HSE06 (partly with r2SCAN force constants) + T-matrix and Boltzmann transport predicts that As at the Zn position in ZnInGaO4 (R3m) (ordered model, q = +3, n_def = 1×10²⁰ cm⁻³, T = 300 K, BTE-RTA without phonon-carrier scattering) (remark: the same calculation in r2SCAN missed its lab check on dopants that give free carriers; the defect's scattering is probably a little low; the real, disordered material conducts heat much less well) has a ν at 50% cumulative κL of 1.3 THz and a MFP at the 50% point of the phonon thermal conductivity accumulation function of 310 nm.